Simulation summary

tetragonal barium peroxide, ε_[110] = +3%, uniaxial / DFT-PBEsol / effective mass of electrons 0.55 m_e